Simulation summary

When TlNiCl3 (Pm-3m) (anion: Cl) is calculated with r2SCAN+rVV10, the ΔE_rxn for hydrolytic decomposition yielding HCl is 0.31 eV per H₂O.

We ran r2SCAN+rVV10 on K2NaGdCl6 (I4/m) (remark: the crystal is unstable) and found that its ΔE_rxn for hydrolytic decomposition yielding HCl is 0.00 eV per H₂O.

When K₂Ta₃Cl₉ (#12) is calculated with rev-vdW-DF2, the ΔE_rxn for hydrolytic decomposition yielding HCl is -0.71 eV per H₂O.

When Cs₂TaCl₆ (#225) is calculated with rev-vdW-DF2, the ΔE_rxn for hydrolytic decomposition yielding HCl is -0.69 eV per H₂O.